Computed values

formula, case, theory, remark, "ΔE_seg (bulk Al substitutional reference, negative = exothermic segregation) [eV]"
Cu located at the Σ5 (001) twist grain boundary of fcc Al, "solute on the most highly compressed Al site, 0.80 nm² of boundary per solute atom", r²SCAN, this method missed its lab check, -0.02